Task: estimate the LAK on r2SCAN geometries result for an O atom (bonded to 1 In and 2 Ga at 1.85 to 2.18 Å) in amorphous In-Ga mixed oxide with a molar In-to-Ga ratio of 1:2 (defect-free, quenched sample 1) (remark: such values missed their lab check; a learned potential made the glass).
Answer: ¹⁷O QCC (C_Q) 4.55 MHz

Q: What does r2SCAN with a full core hole give for an O atom (neighbours In at 2.08 Å (which has 5 O), In at 2.18 Å (6 O), In at 2.20 Å (5 O)) in amorphous In2O3 (defect-free, quenched sample 1, 1 eV broadening, energy scale calibrated to ZnO's measured peak) (remark: not checked against measurements; a learned potential made the glass)?
A: The absolute height of the 1st of 2 peaks in the oxygen K-edge absorption spectrum is 1.14 Mb and the O K-edge absorption cross section at the 2nd of 2 peaks is 0.59 Mb.

Task: estimate the ωB97M-V/C-PCM//B3LYP-D4 result for the aqueous cleavage of the Zn-O bond of Zn(OH)(H2O)2-OZn(OH)(H2O)2 (a cluster model of an oxide of In, Ga, Zn or Sn, such as IGZO or ITO) by NH2OH (by its O) (3 further explicit waters, etchant at 1 mol/L, a path on which the metal first binds the new group) (remark: this method missed its lab check; the change with temperature is unreliable; the metal has fewer neighbors than in many solids, so may react far more easily than its film; the metal may hold too few waters; ωB97M-V's barriers on metals are below measured ones; forms with a further bridge, which can be much lower, were left out).
Answer: decadic logarithm of the Eyring–Polanyi rate per bond in s⁻¹ at 80 °C with etchant at 1 mol dm⁻³ 6.7

Q: What does HSE06 give for a fluorine-for-oxygen substitution in sapphire (aluminum(III) oxide) (charge +1)?
A: The on-site spring constant k$_{min}$ of fluorine in the most compliant direction is 6.8 eV/Å², the intermediate principal value of the onsite force-constant tensor Φ$_{ii}$ of the fluorine atom is 9.3 eV/Å² and the on-site IFC of F (stiffest axis) is 12.0 eV/Å².